cubic strontium cobaltite, (001) plane strained biaxially by -3%, remaining dimensions unchanged
functional: PBE
electronic density of states near the Fermi level (within about 0.2 eV): 0.614 states/eV per atom
spin polarization ratio near the Fermi energy: -75.37 %
maximum spin magnetic moment on a single atom: 1.852 μB
measured: unstrained SrCoO3 (cubic perovskite, Pm-3m): ordered moment 2.1 μB (polycrystal, for Co, electrochemical synthesis)

Fe₃Co (space group Cmmm, no. 65), under uniaxial strain of -1.5% in the [010] direction
functional: PBE
a-axis lattice constant: 2.858 angstrom
b: 3.969 angstrom
c-axis lattice parameter: 8.057 angstrom
mass per unit volume: 8.231 g/cc
average nearest-neighbour interatomic distance: 2.445 angstrom
minimum distance from Fe to its nearest neighbors: 2.445 angstrom